Simulation summary

Compound, System, Theory, Principal ¹³C hyperfine coupling constant of smallest magnitude [MHz], Middle principal component of the carbon-13 HFC tensor (ordered by magnitude) [MHz], Largest-magnitude principal value of the ¹³C hyperfine tensor [MHz], Part of the ¹³C hyperfine constant a_iso due to core-electron spin polarization [MHz]
cubic diamond (carbon), "Al–O complex (Al_{C}–O_{C}), charge -2, spin 1/2, about C1 symmetry, nucleus: C with 4 C at 1.48 to 1.56 Å, 1.48 Å from the atom with the most spin", HSE06, -21.2, -25.8, -26.4, 3.02